Task: estimate the optB88-vdW//rev-vdW-DF2 result for CH$_{3}$CHCH$_{2}$* → CH$_{3}$CCH$_{2}$* + H* on the Mo/N-terminated β-Mo$_{2}$N(001) surface (remark: not checked against measurements).
Answer: reaction energy (each species adsorbed separately) -0.07 eV